Simulation summary

Within r2SCAN shifted to the HSE06 gap, PtAgTlH6 (P312) is found to have a calculated onset above band gap of 1.59 eV, an onset of direct absorption at 10 per μm of 3.35 eV, a direct absorption at 589 nm of 0.00 per μm and an efficiency of an ideal solar cell 0.5 μm thick by direct absorption of 1.4 %.
Within DFT (r2SCAN), TaLaN$_3$ (C2/m, monoclinic) is found to have a mean Bader charge (La) of 1.88 e, a mean Bader charge (Ta) of 2.30 e and a mean Bader charge (N) of -1.39 e.
PdFeTi$_2$ (P4/mmm, tetragonal) was studied in DFT (r2SCAN), where its interband ε2 (3 eV) equals 17 and its interband ε2 (5 eV) equals 12.
Sn$_4$InAg$_3$Sr$_2$ (P$\bar{4}$m2, tetragonal) was studied in DFT (r2SCAN), where its quadrupole coupling size (In) equals 106 MHz and its highest NQR line (In) equals 17.7 MHz.